Relaxed structures from a DFT study of these cases:
- a 2-atom Au cluster on bare rutile TiO2(110)
- a single Au adatom on bare rutile TiO2(110)
- a 3-atom Au cluster on bare rutile TiO2(110)
- a 4-atom Au cluster on bare rutile TiO2(110)
- a 5-atom Au cluster on bare rutile TiO2(110)
- a 6-atom Au cluster on bare rutile TiO2(110)

They can include metastable forms and reference structures, such as a clean host or a free molecule. Learned potentials proposed many of the starting structures, and made any amorphous part.

A slab (AuH12O78Ti36, net moment 1 μB), relaxed in r2SCAN+rVV10 with the first 54 atoms held:
127
Lattice="10.9719 0 0 3.3121 10.4601 0 0 0 28.6" pbc="T T F"
H 0.693 0.504 2
H 3.074 2.247 2
H 5.455 3.991 2
H 7.836 5.734 2
H 10.216 7.477 2
H 12.597 9.221 2
H 6.2 1.511 2.433
O 2.484 1.582 2.391
O 4.865 3.325 2.391
H 8.581 3.255 2.433
H 10.962 4.998 2.433
O 7.245 5.068 2.391
H 2.371 6.741 2.433
O 9.626 6.812 2.391
H 4.751 8.485 2.433
O 12.007 8.555 2.391
H 7.132 10.228 2.433
O 3.415 10.298 2.391
O 6.676 0.872 3.001
O 9.057 2.615 3.001
O 11.438 4.358 3.001
O 2.846 6.102 3.001
O 5.227 7.845 3.001
O 7.608 9.588 3.001
Ti 0 0 4.27
Ti 5.486 0 4.27
O 9.032 0.152 4.27
O 4.321 1.591 4.27
Ti 2.381 1.743 4.27
Ti 7.867 1.743 4.27
O 11.413 1.895 4.27
O 6.701 3.335 4.27
Ti 4.761 3.487 4.27
Ti 10.247 3.487 4.27
O 2.821 3.639 4.27
O 9.082 5.078 4.27
Ti 1.656 5.23 4.27
Ti 7.142 5.23 4.27
O 5.202 5.382 4.27
O 11.463 6.822 4.27
Ti 4.037 6.973 4.27
Ti 9.523 6.973 4.27
O 7.583 7.125 4.27
O 2.871 8.565 4.27
Ti 6.417 8.717 4.27
Ti 11.903 8.717 4.27
O 9.964 8.869 4.27
O 5.252 10.308 4.27
O 6.676 0.872 5.538
O 9.057 2.615 5.538
O 11.438 4.358 5.538
O 2.846 6.102 5.538
O 5.227 7.845 5.538
O 7.608 9.588 5.538
O 2.409 1.721 6.315
O 4.781 3.451 6.304
O 7.174 5.206 6.3
O 9.554 6.947 6.306
O 11.932 8.69 6.3
O 3.355 10.442 6.304
Ti 6.006 4.271 7.441
Ti 13.176 9.522 7.442
O 8.647 0.69 7.526
Ti 1.283 0.803 7.507
O 11.024 2.436 7.545
Ti 3.623 2.518 7.507
O 2.433 4.179 7.545
O 4.815 5.918 7.525
Ti 8.396 6.025 7.465
O 7.198 7.653 7.528
Ti 10.784 7.772 7.465
O 9.586 9.402 7.528
O 4.751 1.019 7.58
O 7.127 2.763 7.571
O 9.506 4.506 7.574
O 11.89 6.252 7.574
O 3.299 7.995 7.571
O 5.678 9.732 7.579
Ti 6.739 0.802 7.662
Ti 9.116 2.55 7.677
Ti 11.495 4.29 7.683
Ti 2.9 6.034 7.678
Ti 5.284 7.771 7.663
Ti 7.669 9.515 7.685
O 10.953 0.005 8.825
O 4.776 3.516 8.825
O 7.157 5.226 8.839
O 9.54 6.964 8.843
O 11.916 8.711 8.839
O 2.398 1.734 8.862
O 6.737 0.804 9.519
O 9.098 2.563 9.534
O 11.477 4.315 9.537
O 2.894 6.055 9.534
O 5.283 7.774 9.519
O 7.678 9.502 9.513
Ti 4.798 3.457 10.617
Ti 7.165 5.208 10.63
Ti 9.558 6.938 10.637
Ti 11.93 8.697 10.63
Ti 3.342 10.425 10.617
Ti 2.414 1.711 10.75
O 4.392 1.611 10.781
O 5.223 10.254 10.781
O 6.712 3.349 10.929
O 9.085 5.087 10.949
O 11.465 6.829 10.949
O 2.867 8.567 10.929
O 9.075 0.072 10.984
Ti 7.918 1.721 11.004
O 11.477 1.81 10.992
Ti 10.282 3.46 11.014
O 2.895 3.56 10.992
Ti 1.682 5.196 11.014
O 5.277 5.325 10.984
Ti 4.053 6.926 11.004
O 7.652 7.067 10.996
Ti 6.422 8.652 10.965
O 10.009 8.793 10.996
Ti 8.87 10.445 10.965
O 6.685 0.858 12.062
O 9.084 2.591 12.078
O 11.467 4.33 12.08
O 2.873 6.077 12.078
O 5.248 7.841 12.062
O 7.545 9.685 12.077
Au 3.091 0.785 13.231

A slab (AuH12O78Ti36, net moment 1 μB), relaxed in r2SCAN+rVV10 with the first 54 atoms held:
127
Lattice="10.9719 0 0 3.3121 10.4601 0 0 0 28.6" pbc="T T F"
H 0.693 0.504 2
H 3.074 2.247 2
H 5.455 3.991 2
H 7.836 5.734 2
H 10.216 7.477 2
H 12.597 9.221 2
H 6.2 1.511 2.433
O 2.484 1.582 2.391
O 4.865 3.325 2.391
H 8.581 3.255 2.433
H 10.962 4.998 2.433
O 7.245 5.068 2.391
H 2.371 6.741 2.433
O 9.626 6.812 2.391
H 4.751 8.485 2.433
O 12.007 8.555 2.391
H 7.132 10.228 2.433
O 3.415 10.298 2.391
O 6.676 0.872 3.001
O 9.057 2.615 3.001
O 11.438 4.358 3.001
O 2.846 6.102 3.001
O 5.227 7.845 3.001
O 7.608 9.588 3.001
Ti 0 0 4.27
Ti 5.486 0 4.27
O 9.032 0.152 4.27
O 4.321 1.591 4.27
Ti 2.381 1.743 4.27
Ti 7.867 1.743 4.27
O 11.413 1.895 4.27
O 6.701 3.335 4.27
Ti 4.761 3.487 4.27
Ti 10.247 3.487 4.27
O 2.821 3.639 4.27
O 9.082 5.078 4.27
Ti 1.656 5.23 4.27
Ti 7.142 5.23 4.27
O 5.202 5.382 4.27
O 11.463 6.822 4.27
Ti 4.037 6.973 4.27
Ti 9.523 6.973 4.27
O 7.583 7.125 4.27
O 2.871 8.565 4.27
Ti 6.417 8.717 4.27
Ti 11.903 8.717 4.27
O 9.964 8.869 4.27
O 5.252 10.308 4.27
O 6.676 0.872 5.538
O 9.057 2.615 5.538
O 11.438 4.358 5.538
O 2.846 6.102 5.538
O 5.227 7.845 5.538
O 7.608 9.588 5.538
O 2.407 1.719 6.301
O 4.801 3.471 6.305
O 7.168 5.211 6.315
O 9.541 6.942 6.306
O 11.934 8.696 6.301
O 3.341 10.436 6.307
Ti 3.633 2.579 7.442
Ti 10.745 7.787 7.442
O 8.646 0.683 7.527
Ti 1.243 0.824 7.467
O 11.033 2.43 7.527
O 2.435 4.177 7.527
Ti 6.025 4.322 7.511
O 4.814 5.923 7.548
Ti 8.362 6.033 7.511
O 7.194 7.666 7.548
O 9.577 9.408 7.527
Ti 13.14 9.536 7.467
O 4.746 1.024 7.571
O 7.125 2.762 7.58
O 9.511 4.509 7.58
O 11.885 6.252 7.571
O 3.294 7.995 7.573
O 5.678 9.741 7.573
Ti 6.716 0.824 7.66
Ti 9.103 2.562 7.68
Ti 11.482 4.314 7.66
Ti 2.888 6.059 7.681
Ti 5.269 7.799 7.686
Ti 7.647 9.543 7.681
O 2.391 1.739 8.842
O 4.741 3.493 8.828
O 9.535 7.005 8.828
O 11.918 8.714 8.842
O 3.328 10.452 8.846
O 7.158 5.222 8.863
O 6.729 0.809 9.521
O 9.124 2.534 9.514
O 11.493 4.296 9.52
O 2.883 6.057 9.534
O 5.261 7.809 9.537
O 7.65 9.547 9.534
Ti 2.408 1.724 10.633
Ti 4.787 3.459 10.62
Ti 9.553 6.95 10.62
Ti 11.926 8.693 10.633
Ti 3.346 10.426 10.64
O 6.669 3.286 10.785
O 9.15 5.102 10.785
Ti 7.18 5.191 10.758
O 4.313 1.598 10.933
O 11.47 6.84 10.933
O 9.099 0.097 10.997
Ti 7.873 1.678 10.958
O 11.456 1.823 10.997
Ti 10.32 3.47 10.958
O 2.862 3.563 10.981
Ti 1.701 5.21 11.006
O 5.265 5.301 10.991
Ti 4.071 6.948 11.016
O 7.653 7.049 10.991
O 2.873 8.577 10.953
Ti 6.444 8.686 11.016
O 10.035 8.816 10.981
O 5.252 10.319 10.953
Ti 8.817 10.42 11.006
O 6.696 0.871 12.062
O 8.991 2.717 12.075
O 11.443 4.348 12.062
O 2.872 6.08 12.079
O 5.255 7.819 12.082
O 7.633 9.566 12.079
Au 7.852 4.269 13.231

A slab (AuH12O78Ti36, net moment 1 μB), relaxed in PBEsol with the first 54 atoms held:
127
Lattice="10.9719 0 0 3.3121 10.4601 0 0 0 28.6" pbc="T T F"
H 0.693 0.504 2
H 3.074 2.247 2
H 5.455 3.991 2
H 7.836 5.734 2
H 10.216 7.477 2
H 12.597 9.221 2
H 6.2 1.511 2.433
O 2.484 1.582 2.391
O 4.865 3.325 2.391
H 8.581 3.255 2.433
H 10.962 4.998 2.433
O 7.245 5.068 2.391
H 2.371 6.741 2.433
O 9.626 6.812 2.391
H 4.751 8.485 2.433
O 12.007 8.555 2.391
H 7.132 10.228 2.433
O 3.415 10.298 2.391
O 6.676 0.872 3.001
O 9.057 2.615 3.001
O 11.438 4.358 3.001
O 2.846 6.102 3.001
O 5.227 7.845 3.001
O 7.608 9.588 3.001
Ti 0 0 4.27
Ti 5.486 0 4.27
O 9.032 0.152 4.27
O 4.321 1.591 4.27
Ti 2.381 1.743 4.27
Ti 7.867 1.743 4.27
O 11.413 1.895 4.27
O 6.701 3.335 4.27
Ti 4.761 3.487 4.27
Ti 10.247 3.487 4.27
O 2.821 3.639 4.27
O 9.082 5.078 4.27
Ti 1.656 5.23 4.27
Ti 7.142 5.23 4.27
O 5.202 5.382 4.27
O 11.463 6.822 4.27
Ti 4.037 6.973 4.27
Ti 9.523 6.973 4.27
O 7.583 7.125 4.27
O 2.871 8.565 4.27
Ti 6.417 8.717 4.27
Ti 11.903 8.717 4.27
O 9.964 8.869 4.27
O 5.252 10.308 4.27
O 6.676 0.872 5.538
O 9.057 2.615 5.538
O 11.438 4.358 5.538
O 2.846 6.102 5.538
O 5.227 7.845 5.538
O 7.608 9.588 5.538
O 2.408 1.721 6.304
O 4.803 3.473 6.309
O 7.168 5.212 6.32
O 9.54 6.941 6.309
O 11.934 8.697 6.304
O 3.342 10.437 6.311
Ti 3.649 2.561 7.443
Ti 10.759 7.768 7.443
O 8.646 0.684 7.529
Ti 1.258 0.807 7.469
O 11.033 2.432 7.529
O 2.434 4.179 7.529
Ti 6.04 4.304 7.514
Ti 8.377 6.015 7.513
O 9.576 9.409 7.529
Ti 13.154 9.518 7.469
O 4.748 1.023 7.568
O 7.127 2.76 7.577
O 9.513 4.507 7.577
O 4.814 5.925 7.55
O 11.887 6.25 7.568
O 7.194 7.668 7.551
O 3.296 7.993 7.569
O 5.68 9.739 7.569
Ti 6.728 0.81 7.661
Ti 9.114 2.549 7.683
Ti 11.493 4.298 7.66
Ti 2.898 6.045 7.681
Ti 5.28 7.785 7.688
Ti 7.658 9.53 7.681
O 2.394 1.738 8.842
O 4.742 3.494 8.829
O 9.536 7.005 8.83
O 11.919 8.713 8.842
O 3.33 10.451 8.847
O 7.163 5.216 8.868
O 6.729 0.812 9.522
O 9.122 2.537 9.514
O 11.49 4.297 9.521
O 2.882 6.058 9.534
O 5.261 7.81 9.537
O 7.649 9.549 9.534
Ti 2.409 1.726 10.633
Ti 4.785 3.465 10.623
Ti 9.55 6.955 10.623
Ti 11.925 8.694 10.633
Ti 3.347 10.427 10.64
O 6.663 3.285 10.799
O 9.155 5.109 10.799
Ti 7.182 5.189 10.761
O 4.312 1.601 10.942
O 11.469 6.843 10.942
O 9.1 0.099 11.001
Ti 7.873 1.676 10.958
O 11.456 1.824 11.001
Ti 10.325 3.472 10.958
O 2.861 3.564 10.985
Ti 1.701 5.214 11.005
O 5.269 5.305 11
Ti 4.071 6.952 11.014
O 7.649 7.048 11
O 2.871 8.58 10.961
Ti 6.443 8.69 11.013
O 10.036 8.818 10.985
O 5.251 10.323 10.961
Ti 8.816 10.424 11.004
O 6.697 0.866 12.06
O 8.992 2.718 12.073
O 11.45 4.348 12.06
O 2.874 6.081 12.076
O 5.251 7.827 12.077
O 7.633 9.566 12.076
Au 7.873 4.246 13.23

A slab (AuH12O78Ti36, net moment 1 μB), relaxed in rev-vdW-DF2 with the first 54 atoms held:
127
Lattice="10.9719 0 0 3.3121 10.4601 0 0 0 28.6" pbc="T T F"
H 0.693 0.504 2
H 3.074 2.247 2
H 5.455 3.991 2
H 7.836 5.734 2
H 10.216 7.477 2
H 12.597 9.221 2
H 6.2 1.511 2.433
O 2.484 1.582 2.391
O 4.865 3.325 2.391
H 8.581 3.255 2.433
H 10.962 4.998 2.433
O 7.245 5.068 2.391
H 2.371 6.741 2.433
O 9.626 6.812 2.391
H 4.751 8.485 2.433
O 12.007 8.555 2.391
H 7.132 10.228 2.433
O 3.415 10.298 2.391
O 6.676 0.872 3.001
O 9.057 2.615 3.001
O 11.438 4.358 3.001
O 2.846 6.102 3.001
O 5.227 7.845 3.001
O 7.608 9.588 3.001
Ti 0 0 4.27
Ti 5.486 0 4.27
O 9.032 0.152 4.27
O 4.321 1.591 4.27
Ti 2.381 1.743 4.27
Ti 7.867 1.743 4.27
O 11.413 1.895 4.27
O 6.701 3.335 4.27
Ti 4.761 3.487 4.27
Ti 10.247 3.487 4.27
O 2.821 3.639 4.27
O 9.082 5.078 4.27
Ti 1.656 5.23 4.27
Ti 7.142 5.23 4.27
O 5.202 5.382 4.27
O 11.463 6.822 4.27
Ti 4.037 6.973 4.27
Ti 9.523 6.973 4.27
O 7.583 7.125 4.27
O 2.871 8.565 4.27
Ti 6.417 8.717 4.27
Ti 11.903 8.717 4.27
O 9.964 8.869 4.27
O 5.252 10.308 4.27
O 6.676 0.872 5.538
O 9.057 2.615 5.538
O 11.438 4.358 5.538
O 2.846 6.102 5.538
O 5.227 7.845 5.538
O 7.608 9.588 5.538
O 2.408 1.718 6.32
O 4.802 3.471 6.324
O 7.168 5.211 6.332
O 9.541 6.942 6.324
O 11.935 8.695 6.32
O 3.343 10.435 6.327
Ti 1.229 0.845 7.492
Ti 3.62 2.6 7.464
Ti 6.011 4.343 7.534
Ti 8.348 6.054 7.533
Ti 10.731 7.808 7.465
Ti 13.126 9.557 7.492
O 8.647 0.683 7.551
O 4.746 1.024 7.602
O 11.033 2.43 7.551
O 7.125 2.762 7.609
O 2.435 4.177 7.552
O 9.511 4.509 7.609
O 4.815 5.922 7.572
O 11.886 6.252 7.602
O 7.195 7.665 7.572
O 3.295 7.994 7.604
O 9.578 9.408 7.552
O 5.678 9.739 7.603
Ti 6.704 0.84 7.697
Ti 9.093 2.577 7.715
Ti 11.471 4.329 7.697
Ti 2.877 6.073 7.719
Ti 5.258 7.814 7.724
Ti 7.636 9.558 7.719
O 2.389 1.739 8.882
O 4.74 3.494 8.867
O 7.156 5.224 8.9
O 9.535 7.006 8.867
O 11.918 8.717 8.882
O 3.327 10.453 8.887
O 6.731 0.808 9.565
O 9.126 2.532 9.556
O 11.493 4.293 9.564
O 2.885 6.054 9.579
O 5.263 7.806 9.583
O 7.652 9.545 9.579
Ti 2.411 1.72 10.679
Ti 4.785 3.461 10.665
Ti 9.552 6.952 10.665
Ti 11.929 8.691 10.679
Ti 3.35 10.421 10.687
O 6.675 3.284 10.842
O 9.151 5.096 10.84
Ti 7.187 5.181 10.8
O 4.318 1.595 10.988
Ti 7.881 1.674 11.018
Ti 10.322 3.461 11.018
O 2.862 3.562 11.041
O 11.472 6.834 10.989
O 2.877 8.571 11.009
O 10.037 8.815 11.041
O 5.257 10.313 11.009
O 9.103 0.095 11.061
O 11.458 1.819 11.061
Ti 1.701 5.207 11.067
O 5.267 5.3 11.052
Ti 4.074 6.943 11.077
O 7.654 7.048 11.052
Ti 6.449 8.682 11.077
Ti 8.82 10.42 11.067
O 6.699 0.871 12.132
O 8.99 2.72 12.143
O 11.444 4.346 12.132
O 2.874 6.076 12.151
O 5.259 7.814 12.154
O 7.636 9.563 12.151
Au 7.834 4.308 13.325

A slab (Au2H12O78Ti36), relaxed in r2SCAN+rVV10 with the first 54 atoms held:
128
Lattice="10.9719 0 0 3.3121 10.4601 0 0 0 28.6" pbc="T T F"
H 0.693 0.504 2
H 3.074 2.247 2
H 5.455 3.991 2
H 7.836 5.734 2
H 10.216 7.477 2
H 12.597 9.221 2
H 6.2 1.511 2.433
O 2.484 1.582 2.391
O 4.865 3.325 2.391
H 8.581 3.255 2.433
H 10.962 4.998 2.433
O 7.245 5.068 2.391
H 2.371 6.741 2.433
O 9.626 6.812 2.391
H 4.751 8.485 2.433
O 12.007 8.555 2.391
H 7.132 10.228 2.433
O 3.415 10.298 2.391
O 6.676 0.872 3.001
O 9.057 2.615 3.001
O 11.438 4.358 3.001
O 2.846 6.102 3.001
O 5.227 7.845 3.001
O 7.608 9.588 3.001
Ti 0 0 4.27
Ti 5.486 0 4.27
O 9.032 0.152 4.27
O 4.321 1.591 4.27
Ti 2.381 1.743 4.27
Ti 7.867 1.743 4.27
O 11.413 1.895 4.27
O 6.701 3.335 4.27
Ti 4.761 3.487 4.27
Ti 10.247 3.487 4.27
O 2.821 3.639 4.27
O 9.082 5.078 4.27
Ti 1.656 5.23 4.27
Ti 7.142 5.23 4.27
O 5.202 5.382 4.27
O 11.463 6.822 4.27
Ti 4.037 6.973 4.27
Ti 9.523 6.973 4.27
O 7.583 7.125 4.27
O 2.871 8.565 4.27
Ti 6.417 8.717 4.27
Ti 11.903 8.717 4.27
O 9.964 8.869 4.27
O 5.252 10.308 4.27
O 6.676 0.872 5.538
O 9.057 2.615 5.538
O 11.438 4.358 5.538
O 2.846 6.102 5.538
O 5.227 7.845 5.538
O 7.608 9.588 5.538
O 2.401 1.732 6.306
O 4.777 3.472 6.295
O 7.181 5.23 6.3
O 9.544 6.96 6.32
O 11.907 8.691 6.3
O 3.337 10.453 6.295
Ti 6.023 4.336 7.415
Ti 13.111 9.527 7.416
O 8.639 0.696 7.539
Ti 1.227 0.827 7.464
O 11.023 2.434 7.541
Ti 3.619 2.58 7.465
O 7.125 2.77 7.549
O 2.436 4.18 7.541
O 4.812 5.928 7.539
Ti 8.417 6.091 7.546
Ti 10.716 7.774 7.544
O 3.292 7.997 7.549
O 4.741 1.033 7.552
O 9.504 4.505 7.575
O 11.891 6.253 7.576
O 7.185 7.673 7.563
O 9.571 9.421 7.563
O 5.668 9.746 7.552
Ti 6.71 0.838 7.658
Ti 9.092 2.578 7.66
Ti 11.473 4.32 7.685
Ti 2.882 6.065 7.659
Ti 5.26 7.81 7.659
Ti 7.638 9.558 7.683
O 2.396 1.736 8.846
O 4.774 3.478 8.837
O 7.127 5.205 8.812
O 11.945 8.733 8.812
O 3.33 10.455 8.837
O 9.54 6.964 8.863
O 6.685 0.876 9.528
O 9.091 2.575 9.53
O 11.486 4.303 9.53
O 2.885 6.064 9.53
O 5.231 7.845 9.528
O 7.6 9.609 9.529
Ti 2.399 1.731 10.637
Ti 4.786 3.481 10.623
Ti 7.157 5.221 10.6
Ti 11.92 8.708 10.6
Ti 3.322 10.444 10.623
O 9.043 5.063 10.824
O 11.5 6.862 10.825
O 7.582 7.06 10.83
O 10.038 8.858 10.831
O 6.678 3.346 10.946
Ti 9.544 6.957 10.884
O 2.879 8.599 10.946
Ti 5.517 0.019 10.972
O 9.092 0.114 10.956
O 4.303 1.609 10.977
Ti 7.883 1.733 10.995
O 11.466 1.852 10.984
Ti 10.253 3.44 10.974
O 2.858 3.583 10.984
Ti 1.712 5.219 10.974
O 5.231 5.322 10.955
Ti 4.054 6.964 10.995
Ti 6.402 8.702 10.972
O 5.252 10.339 10.977
O 6.698 0.839 12.066
O 9.067 2.626 12.067
O 11.402 4.42 12.107
O 2.845 6.104 12.068
O 5.263 7.823 12.066
O 7.68 9.501 12.104
Au 10.28 5.95 13.294
Au 8.806 7.964 13.297

A slab (Au2H12O78Ti36), relaxed in r2SCAN+rVV10 with the first 54 atoms held:
128
Lattice="10.9719 0 0 3.3121 10.4601 0 0 0 28.6" pbc="T T F"
H 0.693 0.504 2
H 3.074 2.247 2
H 5.455 3.991 2
H 7.836 5.734 2
H 10.216 7.477 2
H 12.597 9.221 2
H 6.2 1.511 2.433
O 2.484 1.582 2.391
O 4.865 3.325 2.391
H 8.581 3.255 2.433
H 10.962 4.998 2.433
O 7.245 5.068 2.391
H 2.371 6.741 2.433
O 9.626 6.812 2.391
H 4.751 8.485 2.433
O 12.007 8.555 2.391
H 7.132 10.228 2.433
O 3.415 10.298 2.391
O 6.676 0.872 3.001
O 9.057 2.615 3.001
O 11.438 4.358 3.001
O 2.846 6.102 3.001
O 5.227 7.845 3.001
O 7.608 9.588 3.001
Ti 0 0 4.27
Ti 5.486 0 4.27
O 9.032 0.152 4.27
O 4.321 1.591 4.27
Ti 2.381 1.743 4.27
Ti 7.867 1.743 4.27
O 11.413 1.895 4.27
O 6.701 3.335 4.27
Ti 4.761 3.487 4.27
Ti 10.247 3.487 4.27
O 2.821 3.639 4.27
O 9.082 5.078 4.27
Ti 1.656 5.23 4.27
Ti 7.142 5.23 4.27
O 5.202 5.382 4.27
O 11.463 6.822 4.27
Ti 4.037 6.973 4.27
Ti 9.523 6.973 4.27
O 7.583 7.125 4.27
O 2.871 8.565 4.27
Ti 6.417 8.717 4.27
Ti 11.903 8.717 4.27
O 9.964 8.869 4.27
O 5.252 10.308 4.27
O 6.676 0.872 5.538
O 9.057 2.615 5.538
O 11.438 4.358 5.538
O 2.846 6.102 5.538
O 5.227 7.845 5.538
O 7.608 9.588 5.538
O 2.403 1.727 6.307
O 4.784 3.471 6.305
O 7.173 5.219 6.309
O 9.549 6.958 6.315
O 11.92 8.695 6.312
O 3.333 10.443 6.306
O 8.644 0.692 7.545
Ti 1.225 0.833 7.463
O 11.024 2.43 7.543
Ti 3.613 2.577 7.465
O 2.436 4.175 7.544
Ti 5.998 4.329 7.456
O 4.82 5.921 7.541
Ti 8.384 6.075 7.486
O 7.195 7.665 7.549
Ti 10.748 7.8 7.498
O 9.576 9.41 7.549
Ti 13.123 9.545 7.461
O 4.741 1.029 7.56
O 7.123 2.772 7.563
O 9.504 4.514 7.574
O 11.885 6.256 7.582
O 3.291 7.999 7.569
O 5.672 9.744 7.562
Ti 6.71 0.838 7.676
Ti 9.087 2.583 7.686
Ti 11.472 4.319 7.686
Ti 2.883 6.064 7.686
Ti 5.258 7.814 7.684
Ti 7.641 9.554 7.678
O 2.395 1.735 8.845
O 4.777 3.479 8.844
O 7.15 5.218 8.847
O 11.919 8.727 8.848
O 3.328 10.454 8.845
O 9.53 6.973 8.86
O 6.696 0.854 9.525
O 9.085 2.581 9.531
O 11.47 4.303 9.526
O 2.9 6.06 9.525
O 5.254 7.819 9.527
O 7.63 9.574 9.522
Ti 2.399 1.722 10.637
Ti 4.783 3.471 10.634
Ti 7.145 5.212 10.638
Ti 11.962 8.679 10.649
Ti 3.337 10.444 10.636
Ti 9.555 6.878 10.694
O 11.488 6.819 10.831
O 9.065 5.071 10.944
O 2.881 8.584 10.947
Ti 5.486 0.02 10.989
O 9.093 0.088 10.97
O 4.31 1.616 10.957
Ti 7.894 1.717 11.014
O 11.469 1.831 10.981
O 6.689 3.349 10.954
Ti 10.281 3.446 11.017
O 2.875 3.574 10.976
Ti 1.689 5.198 11.008
O 5.251 5.317 10.977
Ti 4.065 6.95 11.015
O 7.632 7.053 10.951
Ti 6.447 8.69 11.007
O 10.021 8.837 10.956
O 5.25 10.329 10.952
O 6.694 0.849 12.073
O 9.078 2.591 12.079
O 11.45 4.354 12.07
O 2.859 6.094 12.073
O 5.256 7.824 12.074
O 7.636 9.569 12.066
Au 10.091 8.194 13.047
Au 10.295 7.008 15.191

A slab (Au2H12O78Ti36), relaxed in r2SCAN+rVV10 with the first 54 atoms held:
128
Lattice="10.9719 0 0 3.3121 10.4601 0 0 0 28.6" pbc="T T F"
H 0.693 0.504 2
H 3.074 2.247 2
H 5.455 3.991 2
H 7.836 5.734 2
H 10.216 7.477 2
H 12.597 9.221 2
H 6.2 1.511 2.433
O 2.484 1.582 2.391
O 4.865 3.325 2.391
H 8.581 3.255 2.433
H 10.962 4.998 2.433
O 7.245 5.068 2.391
H 2.371 6.741 2.433
O 9.626 6.812 2.391
H 4.751 8.485 2.433
O 12.007 8.555 2.391
H 7.132 10.228 2.433
O 3.415 10.298 2.391
O 6.676 0.872 3.001
O 9.057 2.615 3.001
O 11.438 4.358 3.001
O 2.846 6.102 3.001
O 5.227 7.845 3.001
O 7.608 9.588 3.001
Ti 0 0 4.27
Ti 5.486 0 4.27
O 9.032 0.152 4.27
O 4.321 1.591 4.27
Ti 2.381 1.743 4.27
Ti 7.867 1.743 4.27
O 11.413 1.895 4.27
O 6.701 3.335 4.27
Ti 4.761 3.487 4.27
Ti 10.247 3.487 4.27
O 2.821 3.639 4.27
O 9.082 5.078 4.27
Ti 1.656 5.23 4.27
Ti 7.142 5.23 4.27
O 5.202 5.382 4.27
O 11.463 6.822 4.27
Ti 4.037 6.973 4.27
Ti 9.523 6.973 4.27
O 7.583 7.125 4.27
O 2.871 8.565 4.27
Ti 6.417 8.717 4.27
Ti 11.903 8.717 4.27
O 9.964 8.869 4.27
O 5.252 10.308 4.27
O 6.676 0.872 5.538
O 9.057 2.615 5.538
O 11.438 4.358 5.538
O 2.846 6.102 5.538
O 5.227 7.845 5.538
O 7.608 9.588 5.538
O 2.405 1.727 6.306
O 4.791 3.474 6.307
O 7.172 5.216 6.313
O 9.542 6.951 6.313
O 11.922 8.696 6.308
O 3.335 10.443 6.306
O 8.644 0.686 7.542
Ti 1.234 0.829 7.464
O 11.028 2.431 7.544
Ti 3.619 2.579 7.459
O 2.44 4.177 7.542
Ti 6.005 4.325 7.473
O 4.815 5.921 7.548
Ti 8.377 6.059 7.496
Ti 10.745 7.797 7.472
O 9.576 9.408 7.548
Ti 13.13 9.544 7.46
O 4.743 1.029 7.565
O 7.123 2.771 7.574
O 9.504 4.512 7.585
O 11.883 6.256 7.574
O 7.195 7.665 7.553
O 3.29 8 7.565
O 5.672 9.746 7.564
Ti 6.71 0.836 7.686
Ti 9.094 2.573 7.687
Ti 11.477 4.318 7.687
Ti 2.881 6.067 7.686
Ti 5.262 7.807 7.679
Ti 7.643 9.551 7.679
O 2.397 1.736 8.844
O 4.771 3.479 8.845
O 11.921 8.714 8.845
O 3.327 10.452 8.844
O 7.144 5.228 8.855
O 9.537 6.98 8.855
O 6.707 0.838 9.53
O 9.09 2.558 9.526
O 11.492 4.317 9.526
O 2.88 6.07 9.53
O 5.249 7.827 9.524
O 7.628 9.57 9.524
Ti 2.406 1.729 10.634
Ti 4.774 3.467 10.636
Ti 11.93 8.707 10.637
Ti 3.33 10.44 10.634
Ti 7.175 5.153 10.67
Ti 9.597 6.927 10.669
O 9.099 5.067 10.829
O 6.69 3.333 10.943
O 11.479 6.84 10.943
O 7.622 7.085 10.942
O 9.09 0.089 10.981
O 4.312 1.606 10.951
Ti 7.896 1.709 11.016
O 11.469 1.83 10.974
Ti 10.28 3.454 11.008
O 2.875 3.573 10.981
Ti 1.691 5.2 11.016
O 5.256 5.31 10.968
Ti 4.067 6.944 11.012
O 2.871 8.585 10.951
Ti 6.412 8.736 10.989
O 10.027 8.803 10.968
O 5.242 10.333 10.96
Ti 8.828 10.43 11.012
O 6.698 0.847 12.077
O 9.074 2.606 12.071
O 11.452 4.348 12.071
O 2.875 6.081 12.077
O 5.256 7.827 12.069
O 7.627 9.565 12.069
Au 7.956 6.615 13.04
Au 8.568 5.755 15.262
